First-principles data

BiSc(BO3)2 (R-3) / r2SCAN / average volume per atom 11.4 Å³/atom
SnGa4Sb2Te (I-42m) / HSE06 / bulk modulus calculated with the HSE06 hybrid functional 48.6 GPa / G_HSE06 31 GPa / elastic modulus E at the HSE06 level 77 GPa
lithium manganese oxide Li4Mn3O8 (C2/m) / r2SCAN+U / average volume per atom 8.9 Å³/atom
Zr4ZnO2 (Cmcm) / r2SCAN / K0 162 GPa